## monoclinic TiTaS3 (P21/m, monoclinic)
r²SCAN results
imaginary part of the interband dielectric function at 3 eV: 7.8
imaginary part of the interband dielectric function at 5 eV: 7.2

## Sc4PBr6 (Pbam)
r²SCAN+rVV10 results
formation energy: -1.85 eV/atom

## tetragonal HfNi4Si2 (P42/mnm, tetragonal)
r²SCAN results
CIELAB lightness: 78
a* value: 3
CIELAB b*: 8
CIELAB chroma C*: 8

## orthorhombic Ca3Ga2GeSi (Imm2, orthorhombic)
r²SCAN results
remark: metallic, and in good metals electrons carry most of the heat
B/G: 1.32
longitudinal sound velocity: 5.49 km/s
sound velocity vT (shear mode): 3.37 km/s
Debye velocity: 3.72 km/s
θD: 385 K
κ_min: 0.82 W/m·K

## MgTi8O16 (P1)
r²SCAN+U results
atomic volume: 11.0 A^3/atom

## hexagonal Ta2Ni3Ga (P63/mmc, hexagonal)
r²SCAN results
Ta 5d electron count per atom (filled states): 4.1
Ta 5d-band center vs. EF (occupied states): -2.47 eV
Ni 3d electron count per atom (filled states): 8.8
Ni 3d-band center vs. EF (occupied states): -2.42 eV
Ga 4s electron count per atom (filled states): 1.2
Ga 4s-band center vs. EF (occupied states): -7.86 eV

## tetragonal CuMoTeO6 (P-421m, tetragonal)
r²SCAN+rVV10 shifted to the HSE06 gap results
RI (long-wavelength limit): 2.22
ε_inf: 4.94
optical constant n at 589 nm: 2.35
double refraction at long wavelengths: 0.236
Δn at 589 nm: 0.324
Abbe number: 8.6

## ScRhSb2 (P-3m1)
r²SCAN results
principal EFG component Vzz at the Sc site: -4.03 ×10²¹ V/m²
ηQ(Sc): 0.00
magnitude of the Sc quadrupole coupling constant: 21.5 MHz
maximum scandium nuclear quadrupole resonance (NQR) frequency: 4.60 MHz
principal EFG component Vzz at the Rh site: 1.57 ×10²¹ V/m²
ηQ(Rh): 0.00

## hexagonal LaAuGe (P63/mmc, hexagonal)
r²SCAN results
formation energy: -0.97 eV/atom

## orthorhombic La2IrZn (Amm2, orthorhombic)
r²SCAN results
mean La Bader volume: 24.8 Å³
mean Ir Bader volume: 31.1 Å³
mean Zn Bader volume: 22.4 Å³

## Hg3ZrS2Cl6 (P-3m1)
r²SCAN+rVV10 results
electron mass m* in the basal (ab) plane: 1.0 m_0
me* along c: 1.7 m_0

## triclinic Ag2S2O7 (P-1, triclinic)
r²SCAN + SOC results
valence-band spin splitting: 0.00 meV
valence-band spin-splitting strength αv: 0.00 eV Å
spin splitting ΔCB: 0.00 meV
spin-splitting coefficient αCB: 0.00 eV Å

## monoclinic Rb2LiVCl6 (C2/m, monoclinic)
r²SCAN+U results
elastic constant C46: -0.6 GPa

## trigonal HfV3Ga2N2 (P3m1, trigonal)
r²SCAN results
Hf 5d projected DOS at the Fermi level (states/eV per Hf atom): 0.38
V 3d projected DOS at the Fermi level (states/eV per V atom): 1.12
Ga 4s projected DOS at the Fermi level (states/eV per Ga atom): 0.025
Ga 4p projected DOS at the Fermi level (states/eV per Ga atom): 0.15
N 2p projected DOS at the Fermi level (states/eV per N atom): 0.093

## tetragonal Zr4TiRu5 (P4/mmm, tetragonal)
r²SCAN results
imaginary part of the interband dielectric function at 0.5 eV: 23
imaginary part of the interband dielectric function at 0.75 eV: 36
imaginary part of the interband dielectric function at 1 eV: 26
imaginary part of the interband dielectric function at 1.25 eV: 24
imaginary part of the interband dielectric function at 1.5 eV: 24
imaginary part of the interband dielectric function at 2 eV: 25

## Sr2NiPd4As3 (P-4m2)
r²SCAN results
As 4p electron count per atom (filled states): 3.9
As 4p-band center vs. EF (occupied states): -3.60 eV

## Rb3NpS4 (P2/c)
r²SCAN+rVV10 shifted to the HSE06 gap results
RI (long-wavelength limit): 2.52
ε_inf: 6.34
optical constant n at 589 nm: 2.30
double refraction at long wavelengths: 0.677
Δn at 589 nm: 1.321
photon energy at which the direct absorption coefficient reaches 1 μm⁻¹: 1.20 eV

## rhombohedral KCmNb6Cl18 (R3, rhombohedral)
r²SCAN+rVV10 results
principal EFG component Vzz at the K site: 0.28 ×10²¹ V/m²
ηQ(K): 0.00
magnitude of the K quadrupole coupling constant: 0.413 MHz
maximum potassium nuclear quadrupole resonance (NQR) frequency: 0.206 MHz

## hexagonal Zr6RuAs2 (P-62m, hexagonal)
r²SCAN results
mean Zr Bader volume: 17.1 Å³
mean Ru Bader volume: 25.6 Å³
mean As Bader volume: 25.4 Å³

## AgAlGeTe4 (I-4)
r²SCAN+rVV10 results
B/G: 1.88
longitudinal sound velocity: 3.24 km/s
sound velocity vT (shear mode): 1.81 km/s
Debye velocity: 2.01 km/s
θD: 191 K
κ_min: 0.39 W/m·K

## monoclinic NaAg2GaF6 (P21/c, monoclinic)
r²SCAN shifted to the HSE06 gap results
photon energy at which the direct absorption coefficient reaches 1 μm⁻¹: 4.81 eV
calculated excess of the optical onset over the energy gap: 0.70 eV
photon energy at which the direct absorption coefficient reaches 10 μm⁻¹: 7.13 eV
optical absorption coefficient for vertical transitions at a wavelength of 589 nm: 0.00 per μm
limiting efficiency of a 0.5-micrometre-thick solar cell based on the direct absorption spectrum: 0.0 %

## hexagonal Cr2Rh3Ir3 (P-6m2, hexagonal)
r²SCAN results
bulk modulus K: 267 GPa

## SrMg14VO16 (Pmmm)
r²SCAN+U results
E(VB) − E(VB−1) in the spin channel of the valence-band maximum: 0.00 eV

## monoclinic C13H11ClN2O2 (P21, monoclinic)
r²SCAN+rVV10 results
mean C Bader volume: 9.5 Å³
mean H Bader volume: 6.6 Å³
mean O Bader volume: 17.4 Å³
mean N Bader volume: 11.0 Å³
mean Cl Bader volume: 30.8 Å³

## rhombohedral VFe2Ni (R-3m, rhombohedral)
r²SCAN results
minimum Fe–Fe interatomic distance: 2.49 Å
minimum V–Ni interatomic distance: 2.52 Å

## Pd6PtAg (Fm-3m)
r²SCAN results
optical reflectivity R at 450 nm: 66 %
optical reflectivity R at 550 nm: 68 %
optical reflectivity R at 633 nm: 72 %
optical reflectivity R at 650 nm: 72 %

## trigonal TlCuPtCl6 (P312, trigonal)
r²SCAN+rVV10 results
formation energy: -0.78 eV/atom

## monoclinic Ba2Cu3F10 (C2/m, monoclinic)
r²SCAN+U results
formation energy: -2.81 eV/atom

## monoclinic Cs2Sc2ZrSe6 (C2/m, monoclinic)
r²SCAN + SOC results
valence-band spin splitting: 0.00 meV
valence-band spin-splitting strength αv: 0.00 eV Å
spin splitting ΔCB: 0.00 meV
spin-splitting coefficient αCB: 0.00 eV Å

## hexagonal Y3Mg3PdPtCu (P-6, hexagonal)
r²SCAN results
CIELAB lightness: 83
a* value: -2
CIELAB b*: 9
CIELAB chroma C*: 9

## monoclinic Y4CO3 (P2/c, monoclinic)
r²SCAN results
minimum Y–C interatomic distance: 2.37 Å
minimum Y–O interatomic distance: 2.40 Å

## cubic MgNi2Ga (Fm-3m, cubic)
r²SCAN results
absorption cross section per unit volume of a small sphere in water from 400 to 700 nm: 23 μm²/μm³
absorption cross section per unit volume of a small sphere in water from 700 to 1350 nm: 7.8 μm²/μm³